LC-ωPBE-D3(BJ)/SMD//B3LYP-D4 run on the aqueous cleavage of the Ge-Si bond of Ge(SiH3)2F-SiH3 (a cluster model of SiGe) by HF, 3 further explicit waters, etchant at 1 mol/L, associative path (remark: this method missed its lab check) finished: Gibbs energy of the reactant complex relative to the separated reactants (25 °C) = 25.3 kJ/mol, Gibbs energy of the intermediate relative to the separated reactants (adduct, 25 °C) = 39.2 kJ/mol, Gibbs energy of the second transition state relative to the separated reactants (Ge-Si breaks and H transfer, 25 °C) = 167.8 kJ/mol, Gibbs energy of the product complex relative to the separated reactants (25 °C) = 9.8 kJ/mol
ωB97M-V/SMD//B3LYP-D4 run on aqueous cleavage of the Si-N bond of SiCl(OH)2-NHSiH3 (a cluster model of nitride with leftover Cl) by OH⁻, 3 further explicit waters, etchant at 1 mol/L, associative path (remark: this method missed its lab check) finished: Gibbs energy of the reactant complex relative to the separated reactants (25 °C) = -21.4 kJ/mol, Gibbs energy of the first transition state relative to the separated reactants (Si-O forms and H transfer, 25 °C) = 36.2 kJ/mol, Gibbs energy of the intermediate relative to the separated reactants (adduct, 25 °C) = -30.9 kJ/mol, Gibbs energy of the second transition state relative to the separated reactants (Si-N breaks and 2 H transfers, 25 °C) = 45.4 kJ/mol, Gibbs energy of the product complex relative to the separated reactants (25 °C) = -49.6 kJ/mol
LC-ωPBE-D3(BJ)/SMD//B3LYP-D4 run on aqueous Si-H bond oxidation with AcOOH as the oxidant in the Si(GeH3)(SiH3)2-H cluster used to model SiGe, 3 further explicit waters, etchant at 1 mol/L, one-step oxidation (remark: this method missed its lab check) finished: Gibbs energy of the reactant complex relative to the separated reactants (25 °C) = 20.3 kJ/mol, Gibbs energy of the transition state relative to the separated reactants (Si-O forms, H-O forms, Si-H breaks, O-O breaks and 2 H transfers, 25 °C) = 163.0 kJ/mol, Gibbs energy of the product complex relative to the separated reactants (25 °C) = -389.3 kJ/mol
r²SCAN-D4/SMD//B3LYP-D4 run on aqueous cleavage of the Si-O bond of Si(OSi(OH)3)F2-OSi(OH)3 (a cluster model of SiO2) by HF with H3O⁺, 3 further explicit waters, etchant at 1 mol/L, its parts already together, associative path (remark: this method missed its lab check) finished: Gibbs energy of the reactant complex relative to the separated reactants (25 °C) = 12.0 kJ/mol, Gibbs energy of the first transition state relative to the separated reactants (Si-F forms and H transfer, 25 °C) = 42.8 kJ/mol, Gibbs energy of the first intermediate relative to the separated reactants (adduct, 25 °C) = 22.1 kJ/mol, Gibbs energy of the second intermediate relative to the separated reactants (adduct, 25 °C) = 37.4 kJ/mol, Gibbs energy of the product complex relative to the separated reactants (25 °C) = 20.4 kJ/mol
ωB97M-V/C-PCM//B3LYP-D4 run on aqueous-phase reaction of H2O2 with the zirconium silicate model cluster Zr(OH)3–OSi(OH)3 that breaks the Zr–O bond but preserves the O–O bond, 3 further explicit waters, etchant at 1 mol/L, a path on which the metal first binds the new group (remark: this method missed its lab check; includes the metal's uptake of water; the metal may hold too few waters; forms with a further bridge, which can be much lower, were left out) finished: Gibbs energy of the reactant complex relative to the separated reactants (25 °C) = -25.0 kJ/mol, Gibbs energy of the first transition state relative to the separated reactants (Zr-O forms, 25 °C) = -18.3 kJ/mol, Gibbs energy of the first intermediate relative to the separated reactants (with the bond whole and a new group other than water on the metal, 25 °C) = -56.6 kJ/mol, Gibbs energy of the second transition state relative to the separated reactants (3 H transfers, 25 °C) = -20.5 kJ/mol, Gibbs energy of the second intermediate relative to the separated reactants (with the bond whole and a new group other than water on the metal, 25 °C) = -67.2 kJ/mol, Gibbs energy of the third transition state relative to the separated reactants (Zr-O forms and 2 H transfers, 25 °C) = -31.5 kJ/mol
ωB97M-V/SMD//B3LYP-D4 run on aqueous oxidation of the Si-H bond of Si(OSiH3)(SiH3)2-H (a cluster model of silicon's native oxide) by HO2⁻, 3 further explicit waters, etchant at 1 mol/L, multistep oxidation (remark: this method missed its lab check) finished: Gibbs energy of the reactant complex relative to the separated reactants (25 °C) = 21.2 kJ/mol, Gibbs energy of the intermediate relative to the separated reactants (adduct, 25 °C) = -6.9 kJ/mol, Gibbs energy of the product complex relative to the separated reactants (25 °C) = -447.2 kJ/mol
PBE0-D3(BJ)/SMD//B3LYP-D4 run on aqueous cleavage of the Si-H bond of Si(NH2)3-H (a cluster model of hydrogen-rich nitride or polysilazane) by water, 3 further explicit waters, in pure water, associative path (remark: this method missed its lab check) finished: Gibbs energy of the reactant complex relative to the separated reactants (25 °C) = 5.5 kJ/mol, Gibbs energy of the first transition state relative to the separated reactants (Si-O forms and H transfer, 25 °C) = 66.6 kJ/mol, Gibbs energy of the first intermediate relative to the separated reactants (adduct, 25 °C) = -16.3 kJ/mol, Gibbs energy of the second transition state relative to the separated reactants (Si-O forms and 2 H transfers, 25 °C) = 57.4 kJ/mol, Gibbs energy of the second intermediate relative to the separated reactants (adduct, 25 °C) = -19.3 kJ/mol, Gibbs energy of the third transition state relative to the separated reactants (Si-H breaks, 25 °C) = 46.9 kJ/mol
ωB97M-V/C-PCM//B3LYP-D4 run on aqueous cleavage of the Si-O bond of Si(OSi(OH)3)(OH)2-OSi(OH)3 (a cluster model of SiO2) by H3PO4, 3 further explicit waters, etchant at 1 mol/L, associative path (remark: this method missed its lab check) finished: Gibbs energy of the reactant complex relative to the separated reactants (25 °C) = 15.9 kJ/mol, Gibbs energy of the first transition state relative to the separated reactants (Si-O forms, 25 °C) = 69.2 kJ/mol, Gibbs energy of the intermediate relative to the separated reactants (adduct, 25 °C) = 60.3 kJ/mol, Gibbs energy of the second transition state relative to the separated reactants (Si-O breaks and H transfer, 25 °C) = 63.7 kJ/mol, Gibbs energy of the product complex relative to the separated reactants (25 °C) = 16.3 kJ/mol
r²SCAN-D4/SMD//B3LYP-D4 run on attack of H3PO4(aq) that breaks the Si–N bond of Si(NHSiH3)2(NH2)-NHSiH3 (a cluster representing silicon nitride), 3 further explicit waters, etchant at 1 mol/L, associative path (remark: this method missed its lab check) finished: Gibbs energy of the reactant complex relative to the separated reactants (25 °C) = -17.8 kJ/mol, Gibbs energy of the first transition state relative to the separated reactants (Si-O forms, 25 °C) = 17.2 kJ/mol, Gibbs energy of the first intermediate relative to the separated reactants (adduct, 25 °C) = -25.7 kJ/mol, Gibbs energy of the second transition state relative to the separated reactants (H transfer, 25 °C) = -30.2 kJ/mol, Gibbs energy of the second intermediate relative to the separated reactants (adduct, 25 °C) = -24.0 kJ/mol, Gibbs energy of the third transition state relative to the separated reactants (Si-N breaks, 25 °C) = -9.9 kJ/mol
ωB97M-V/C-PCM//B3LYP-D4 run on the aqueous cleavage of the Al-N bond of Al(OH)2(H2O)-NHAl(OH)2(H2O) (a cluster model of AlN) by acetic acid, 3 further explicit waters, etchant at 1 mol/L, a path on which the metal first binds the new group (remark: this method missed its lab check; includes the metal's uptake of water; the metal may hold too few waters; forms with a further bridge, which can be much lower, were left out) finished: Gibbs energy of the reactant complex relative to the separated reactants (25 °C) = -3.4 kJ/mol, Gibbs energy of the first transition state relative to the separated reactants (Al-O forms, 25 °C) = 16.7 kJ/mol, Gibbs energy of the intermediate relative to the separated reactants (with the bond whole and a new group other than water on the metal, 25 °C) = -25.5 kJ/mol, Gibbs energy of the second transition state relative to the separated reactants (Al-N breaks and H transfer, 25 °C) = 22.6 kJ/mol, Gibbs energy of the product complex relative to the separated reactants (25 °C) = -46.8 kJ/mol
ωB97M-V/SMD//B3LYP-D4 run on aqueous cleavage of the Ge-S bond of Ge(OH)3-SGeH3 (a cluster model of sulfur-passivated germanium) by H3PO4, 3 further explicit waters, etchant at 1 mol/L, associative path (remark: this method missed its lab check) finished: Gibbs energy of the reactant complex relative to the separated reactants (25 °C) = 28.4 kJ/mol, Gibbs energy of the first transition state relative to the separated reactants (Ge-O forms and H transfer, 25 °C) = 66.0 kJ/mol, Gibbs energy of the intermediate relative to the separated reactants (adduct, 25 °C) = 22.5 kJ/mol, Gibbs energy of the second transition state relative to the separated reactants (Ge-S breaks and H transfer, 25 °C) = 85.2 kJ/mol, Gibbs energy of the product complex relative to the separated reactants (25 °C) = 34.2 kJ/mol
ωB97M-V/C-PCM//B3LYP-D4 run on rupture of the silicon–carbon bond of the low-k organosilicate model compound SiF3-CH3 by the HF2⁻ anion in an aqueous medium, no further explicit waters, etchant at 1 mol/L, associative path (remark: this method missed its lab check; with so few waters the separated reactants lie too high, so the etchant seems too reactive) finished: Gibbs energy of the reactant complex relative to the separated reactants (25 °C) = 29.0 kJ/mol, Gibbs energy of the intermediate relative to the separated reactants (adduct, 25 °C) = -9.6 kJ/mol, Gibbs energy of the second transition state relative to the separated reactants (Si-F forms, Si-C breaks and H transfer, 25 °C) = 107.8 kJ/mol, Gibbs energy of the product complex relative to the separated reactants (25 °C) = -133.9 kJ/mol
r²SCAN-D4/SMD//B3LYP-D4 run on Si–O bond cleavage in Si(OSiH3)2(OH)-OH (a cluster model of SiO2) by HF in aqueous solution, 3 further explicit waters, etchant at 1 mol/L, associative path (remark: this method missed its lab check) finished: Gibbs energy of the reactant complex relative to the separated reactants (25 °C) = 8.9 kJ/mol, Gibbs energy of the first transition state relative to the separated reactants (Si-F forms and H transfer, 25 °C) = 48.5 kJ/mol, Gibbs energy of the first intermediate relative to the separated reactants (adduct, 25 °C) = 35.6 kJ/mol, Gibbs energy of the second transition state relative to the separated reactants (2 H transfers, 25 °C) = 42.6 kJ/mol, Gibbs energy of the second intermediate relative to the separated reactants (adduct, 25 °C) = 20.7 kJ/mol, Gibbs energy of the third transition state relative to the separated reactants (Si-O breaks, 25 °C) = 35.1 kJ/mol
ωB97M-V/C-PCM//B3LYP-D4 run on rupture of the Si–N linkage upon OH⁻ attack on Si(NH2)2F–NHSiH3 (a molecular model of silicon nitride) in aqueous media, no further explicit waters, etchant at 1 mol/L, associative path (remark: this method missed its lab check; with so few waters the separated reactants lie too high, so the etchant seems too reactive) finished: Gibbs energy of the reactant complex relative to the separated reactants (25 °C) = -26.5 kJ/mol, Gibbs energy of the first transition state relative to the separated reactants (Si-O forms, 25 °C) = 19.7 kJ/mol, Gibbs energy of the intermediate relative to the separated reactants (adduct, 25 °C) = -75.2 kJ/mol, Gibbs energy of the second transition state relative to the separated reactants (Si-N breaks and H transfer, 25 °C) = -3.1 kJ/mol, Gibbs energy of the product complex relative to the separated reactants (25 °C) = -75.8 kJ/mol
PBE0-D3(BJ)/SMD//B3LYP-D4 run on aqueous cleavage of the Ti-N bond of Ti(OOH)(OH)2-NHTi(OH)3 (a cluster model of titanium nitride in peroxide) by HF with H3O⁺, 3 further explicit waters, etchant at 1 mol/L, its parts already together, a path on which the metal first binds the new group (remark: this method missed its lab check; includes the metal's uptake of water; the metal may hold too few waters; forms with a further bridge, which can be much lower, were left out) finished: Gibbs energy of the reactant complex relative to the separated reactants (25 °C) = -17.8 kJ/mol, Gibbs energy of the first transition state relative to the separated reactants (Ti-F forms and H transfer, 25 °C) = 5.4 kJ/mol, Gibbs energy of the intermediate relative to the separated reactants (with the bond whole and a new group other than water on the metal, 25 °C) = -49.3 kJ/mol, Gibbs energy of the product complex relative to the separated reactants (25 °C) = -90.1 kJ/mol
r²SCAN-D4/SMD//B3LYP-D4 run on aqueous cleavage of the Sb-O bond of Sb(OH)2-OSb(OH)2 (a cluster model of the native oxide of a III-V compound of Sb) by H2O2 (keeping its O-O bond), 3 further explicit waters, etchant at 1 mol/L, associative path (remark: this method missed its lab check) finished: Gibbs energy of the reactant complex relative to the separated reactants (25 °C) = 8.6 kJ/mol, Gibbs energy of the first transition state relative to the separated reactants (Sb-O forms and 2 H transfers, 25 °C) = 49.5 kJ/mol, Gibbs energy of the intermediate relative to the separated reactants (adduct, 25 °C) = 16.6 kJ/mol, Gibbs energy of the product complex relative to the separated reactants (25 °C) = 15.3 kJ/mol